{"compound": "triclinic SiGeS3Se", "space_group": "P1", "method": "optB88-vdW", "computed energy gap [eV]": 1.5}
{"compound": "orthorhombic Na2ZnSiS2Se2", "space_group": "Fmm2", "system": "biaxially strained by -1.2% in the (010) plane", "method": "PET-OMAD-S (machine-learned potential)", "energy relative to the unstrained structure [meV/atom]": 1.993, "avg. in-plane stress (+ = tension) [GPa]": -1.129}
{"compound": "orthorhombic BeSiP2", "space_group": "Pna2_1", "method": "GGA-PBEsol", "V/N [Å3/atom]": 16}
{"compound": "rhombohedral Rb4KH5", "space_group": "R-3m", "method": "r²SCAN", "lowest ω_opt(Γ) (< 0 if imaginary) [cm^-1]": 34.04, "average high-frequency dielectric constant": 2.632, "orientationally averaged refractive index in the long-wavelength limit": 1.622, "signed birefringence (n_ε − n_ω)": 0.001}
{"compound": "trigonal InAl3As3Bi", "space_group": "P3m1", "method": "BEEF-vdW", "V/N [Å3/atom]": 28}
{"compound": "Cd4MgTe5", "space_group": "Imm2", "method": "GGA-PBEsol", "transverse sound velocity v_t of the polycrystalline aggregate [km/s]": 1.578, "Debye temperature Θ_D from the average sound velocity [K]": 163.0}
{"compound": "Cu3Pt", "space_group": "I4/mmm", "method": "revTPSS", "V/N [Å3/atom]": 12}
{"compound": "Y3GaO6", "space_group": "Cmc21", "system": "at 4 GPa", "method": "HSE", "maximum distance from Ga to its first-shell neighbors [Å]": 1.860, "relative volume change [%]": -2.519}